Simulation summary

When CN$_3$Ti$_4$ (I4/mmm) is calculated with DFT-PBEsol (remark: without LO-TO splitting), the highest zone-center phonon is 653 cm-1.
We ran DFT-HSE06 on AlCo$_2$Lu$_2$ (Immm) and found that its density of states within about 0.2 eV of the Fermi level is 0.360 states/eV per atom.
When manganese telluride (MnTe) (Cmc2$_1$) (under biaxial strain of -2.4% in the (100) plane) is calculated with DFT-HSE06, the highest zone-centre vibration of the computed cell is 194.6 cm⁻¹, the largest spin moment on one atom is 4.598 μB, the energy relative to the unstrained cell is 5.968 meV/atom and the mean in-plane stress, positive in tension is -1.190 GPa. In the lab, unstrained MnTe (NiAs type, P63/mmc) shows an ordered moment of 5 μB (for Mn).
When Cl$_6$CsNa$_2$Rh (R$\bar{3}$) is calculated with MN12-SX, the calculated smallest direct gap is 4.359 eV.
We ran DFT (LDA) on ordered Ga$_{0.75}$Al$_{0.25}$P$_{0.5}$Sb$_{0.5}$ (R3m) (remark: without LO-TO splitting) and found that its highest zone-center phonon is 434 cm-1.
We ran vdW-DF-C09 on CdSTe$_2$Zn$_2$ (I$\bar{4}$m2) (uniaxial [001] strain of -1.5%) (remark: without LO-TO splitting) and found that its highest zone-center phonon is 269 cm-1.
When O$_6$RuSr$_2$Ti (Fm$\bar{3}$m) is calculated with r²SCAN+SOC, the density of states within about 0.4 eV of the Fermi level is 0.207 states/eV per atom, the largest spin moment on one atom is 1.432 μB and the largest orbital moment on one atom, in size is 0.030 μB.
We ran DFT-PBEsol on B2PAs (I-42d) and found that its volume is 12.5 Å³/atom.
We ran AM05 on Sc2TiRu3Si3 (Amm2) and found that its density of states within about 0.2 eV of the Fermi level is 0.372 states/eV per atom.
We ran DFT-r2SCAN on CuO$_4$Sr$_2$Zn (Amm2) and found that its magnetic moment is 0.12 μB/atom.
We ran DFT-HSE06 on V4Al3 (I4/mmm) and found that its density of states within about 0.2 eV of the Fermi level is 0.327 states/eV per atom.
When BaP$_2$S$_8$Ti (P$\bar{3}$) (under biaxial strain of +3% in the (0001) plane) is calculated with DFT-r2SCAN, the volume is 23.1 Å³/atom.
When Ge$_3$O$_2$Se$_4$ (P1) (under biaxial strain of +2.4% in the (010) plane) is calculated with MGGAC, the calculated smallest direct gap is 2.247 eV.
We ran DFT-PBEsol on CuGdO$_2$ (P6$_3$/mmc) (under biaxial strain of -3% in the (0001) plane) and found that its volume is 15.1 Å³/atom.
When InScAl₂Sb₄ (No. 82) (with the lattice vectors of InGaAl₂Sb₄) is calculated with DFT-HSE06, the calculated band gap is 1.47 eV.
When NbRh (P4/mmm) (+1.6% biaxial strain in the (100) plane, other dimensions held) is calculated with DFT-HSE06 (remark: without LO-TO splitting), the highest zone-center phonon is 204 cm-1.
When AuCaInLa (F$\bar{4}$3m) is calculated with SOGGA, the bulk modulus is 58 GPa.
When Ti6GeSi2 (P-62m) is calculated with DFT-HSE06, the formation energy is -0.72 eV/atom.
When zinc metatitanate (ZnTiO$_3$) (Cmc2$_1$) is calculated with optB86b-vdW, the formation energy is -2.54 eV/atom. When ZnTiO3 (R-3) is measured, the formation enthalpy is -309.1 kcal/mol (298 K).
When AuCaO$_2$ (C2/m) is calculated with PET-OMAD-S (machine-learned potential), the shear modulus (Hill average) is 36.14 GPa, the Young's modulus (Hill average) is 96.92 GPa, the Poisson's ratio (Hill average) is 0.341, the longitudinal speed of sound in a polycrystal is 4.294 km/s, the transverse speed of sound in a polycrystal is 2.110 km/s and the elastic Debye temperature is 294.4 K.
When Al$_3$As$_4$GaIn$_2$Sb$_2$ (Cm) is calculated with DFT-r2SCAN, the highest zone-centre vibration of the computed cell is 352.3 cm⁻¹ and the energy of mixing from In3Al3As4Sb2 and Ga3Al3As4Sb2 in the Cm structure is 22.73 meV/atom.
We ran PET-OMat-S (machine-learned potential) on Pt$_5$Ta (Cmmm) and found that its lowest optical phonon at the zone centre (negative if imaginary) is 89.19 cm⁻¹.
When GeMn$_5$ (Cmmm) is calculated with DFT-PBEsol (remark: doubtful), the density of states within about 0.2 eV of the Fermi level is 1.103 states/eV per atom, the spin polarisation near the Fermi level is 8.85 %, the shear modulus (Hill average) is 91.22 GPa, the Young's modulus (Hill average) is 239.1 GPa, the largest spin moment on one atom is 2.489 μB and the Poisson's ratio (Hill average) is 0.311.
When HfZrSe3Te (P3m1) is calculated with rVV10, the density of states within about 0.2 eV of the Fermi level is 0.200 states/eV per atom.